Task: estimate the r2SCAN result for neutral copper on the chromium site in copper chromium disulfide (CuCrS2) [R3m, #160] (supercell of 28 atoms) (remark: doubtful: the moment doesn't fit the electron count, so bands are partly filled on this k-mesh).
Answer: net μ_spin per cell 16.15 μ_B and max. atomic spin moment m_s 2.962 μ_B

Task: estimate the PBEsol result for Bi substituting for Te (site 1 of 2) in WMo3Se6Te2 [P3m1] (1 in 6) (remark: doubtful).
Answer: net μ_spin per cell 0.000 μ_B and max. atomic spin moment m_s 0.001 μ_B

Task: estimate the PBE result for neutral phosphorus on the mercury site in HgK4P2 [R-3m, #166] (supercell of 28 atoms).
Answer: net μ_spin per cell 1 μ_B and max. atomic spin moment m_s 0.145 μ_B

Task: estimate the HSE06 result for a neutral aluminum-site vacancy (site 3 of 4) in Al4As3Bi [P3m1, #156] (supercell of 32 atoms) (remark: doubtful).
Answer: net μ_spin per cell 1 μ_B

Q: What does HSE06 give for a lead-for-aluminum substitution in AlScMgO4 [R3m, #160] (1-in-4 replacement) (remark: doubtful)?
A: The net μ_spin per cell is 1 μ_B.

Task: estimate the rev-vdW-DF2 result for a neutral aluminum-site vacancy in AlPSe4 [C2, #5] (supercell of 36 atoms).
Answer: net μ_spin per cell 0.996 μ_B and max. atomic spin moment m_s 0.194 μ_B

Task: estimate the r2SCAN result for an aluminum-for-zinc substitution (site 1 of 2) in Zn2CdTe3 [P63mc, #186] (1-in-12 replacement) (remark: doubtful).
Answer: net μ_spin per cell 0.111 μ_B and max. atomic spin moment m_s 0.027 μ_B

Q: What does PBEsol give for a mercury-for-aluminum substitution in AlFeLa2O6 [R-3, #148] (1-in-4 replacement)?
A: The net μ_spin per cell is 13 μ_B and the max. atomic spin moment m_s is 3.256 μ_B.

Q: What does r²SCAN+rVV10 give for a neutral Al vacancy in Sc3AlN4 [R-3m] (32-atom cell) (remark: doubtful: the moment doesn't fit the electron count, so bands are partly filled on this k-mesh)?
A: The net μ_spin per cell is 2.06 μ_B and the max. atomic spin moment m_s is 0.232 μ_B.

Task: estimate the PBEsol result for an arsenic-for-selenium substitution (site 2 of 4) in aluminum selenide (Al2Se3) [R3, #146] (1-in-24 replacement) (remark: doubtful: the moment doesn't fit the electron count, so bands are partly filled on this k-mesh).
Answer: net μ_spin per cell 0.860 μ_B and max. atomic spin moment m_s 0.061 μ_B

Task: estimate the rev-vdW-DF2 result for a neutral nitrogen-site vacancy (site 5 of 8) in ScB7N8 [Cm, #8] (supercell of 48 atoms) (remark: doubtful).
Answer: net μ_spin per cell 0.333 μ_B and max. atomic spin moment m_s 0.108 μ_B

Task: estimate the PBEsol result for a tin-for-phosphorus substitution in PbTlPS4 [Pnma, #62] (1-in-4 replacement) (remark: doubtful).
Answer: net μ_spin per cell 0.334 μ_B and max. atomic spin moment m_s 0.072 μ_B

Q: What does PBE give for a neutral arsenic-site vacancy in CuK2As [Cmcm, #63] (supercell of 32 atoms) (remark: doubtful: the moment doesn't fit the electron count, so bands are partly filled on this k-mesh)?
A: The net μ_spin per cell is 0.894 μ_B and the max. atomic spin moment m_s is 0.023 μ_B.

Q: What does PBE give for a carbon-for-nitrogen substitution (site 3 of 4) in Ga4ScYN6 [Cm, #8] (5.56% C doping) (remark: doubtful)?
A: The net μ_spin per cell is 0.998 μ_B.

Task: estimate the PBEsol result for N substituting for O (site 2 of 4) in Ba3Hf2SnO9 [P4/mmm] (5.56% N).
Answer: net μ_spin per cell 1.002 μ_B and max. atomic spin moment m_s 0.509 μ_B

Q: What does PBE give for Bi substituting for Te (site 3 of 3) in CdZnSeTe [P3m1] (1 in 9) (remark: doubtful: the moment doesn't fit the electron count, so bands are partly filled on this k-mesh)?
A: The net μ_spin per cell is 0.555 μ_B and the max. atomic spin moment m_s is 0.061 μ_B.

Q: What does r2SCAN give for a neutral Na vacancy (site 2 of 4) in Na6AuCuO4 [Cmmm] (48-atom cell)?
A: The net μ_spin per cell is 1 μ_B and the max. atomic spin moment m_s is 0.153 μ_B.

Q: What does PBEsol give for a neutral hafnium-site vacancy (4-fold site) in SnHf2SiO8 [I-4m2, #119] (supercell of 24 atoms)?
A: The net μ_spin per cell is 4 μ_B and the max. atomic spin moment m_s is 0.445 μ_B.

Q: What does PBE give for a nickel-for-zinc substitution (site 1 of 2) in Zn2CdMg3O6 [P3m1, #156] (1-in-6 replacement) (remark: doubtful: the moment doesn't fit the electron count, so bands are partly filled on this k-mesh)?
A: The net μ_spin per cell is 2.125 μ_B and the max. atomic spin moment m_s is 1.655 μ_B.

Q: What does r2SCAN give for a neutral oxygen-site vacancy (next to 2 Al and 2 Co) in Al2Co3GeO8 [Imm2, #44] (supercell of 28 atoms)?
A: The net μ_spin per cell is 5.978 μ_B and the max. atomic spin moment m_s is 2.496 μ_B.

Q: What does PBE+D3 give for a carbon-for-nitrogen substitution (next to 3 Al and 1 In) in InAlN2 [R3m, #160] (12.5% C doping) (remark: doubtful)?
A: The net μ_spin per cell is 0.345 μ_B and the max. atomic spin moment m_s is 0.134 μ_B.

Q: What does r2SCAN give for a vanadium-for-chromium substitution in lithium chromate (Li2CrO4) [Cmcm, #63] (25% V doping)?
A: The net μ_spin per cell is 1 μ_B and the max. atomic spin moment m_s is 0.258 μ_B.

Task: estimate the PBE result for neutral aluminum on the antimony site in Al2PSb [P-4m2, #115] (supercell of 32 atoms) (remark: doubtful: the moment doesn't fit the electron count, so bands are partly filled on this k-mesh).
Answer: net μ_spin per cell 1.554 μ_B and max. atomic spin moment m_s 0.112 μ_B

Task: estimate the optB88-vdW result for a neutral hydrogen interstitial defect in ZrZnI6 [R3, #146] (supercell of 32 atoms).
Answer: net μ_spin per cell 0.980 μ_B and max. atomic spin moment m_s 0.262 μ_B

Task: estimate the PBEsol result for a phosphorus-for-oxygen substitution in argutite (germanium dioxide) (1-in-16 replacement).
Answer: net μ_spin per cell 1 μ_B and max. atomic spin moment m_s 0.357 μ_B

Task: estimate the LDA result for a neutral Al vacancy (next to 4 As) in Al4PAs3 [Amm2] (64-atom cell) (remark: doubtful).
Answer: net μ_spin per cell 0.357 μ_B and max. atomic spin moment m_s 0.081 μ_B

Q: What does PBEsol give for a tin-for-cadmium substitution (site 2 of 3) in ZnCdO2 [P3m1, #156] (11.1% Sn doping) (remark: doubtful)?
A: The net μ_spin per cell is 0.160 μ_B and the max. atomic spin moment m_s is 0.030 μ_B.

Task: estimate the vdW-DF-C09 result for a neutral As vacancy (next to 1 Al and 3 Ga) in GaAl4P3As2 [Cm] (30-atom cell) (remark: doubtful: the moment doesn't fit the electron count, so bands are partly filled on this k-mesh).
Answer: net μ_spin per cell 0.521 μ_B and max. atomic spin moment m_s 0.098 μ_B

Q: What does r2SCAN give for a neutral silicon-site vacancy in SiGe2N4 [I-42d, #122] (supercell of 28 atoms)?
A: The net μ_spin per cell is 4 μ_B.

Task: estimate the PBE result for a nickel-for-copper substitution in silver copper sulfide (AgCuS) [Cmcm, #63] (1-in-8 replacement) (remark: doubtful).
Answer: net μ_spin per cell 0.311 μ_B and max. atomic spin moment m_s 0.173 μ_B

Q: What does r2SCAN give for a neutral zinc-site vacancy in ZnBaAsF [P4/nmm, #129] (supercell of 32 atoms) (remark: doubtful: the moment doesn't fit the electron count, so bands are partly filled on this k-mesh)?
A: The net μ_spin per cell is 0.665 μ_B and the max. atomic spin moment m_s is 0.085 μ_B.

Q: What does LDA give for a lead-for-lithium substitution in lithium hydrosulfide (LiHS) [Ama2, #40] (1-in-16 replacement)?
A: The net μ_spin per cell is 1 μ_B and the max. atomic spin moment m_s is 0.220 μ_B.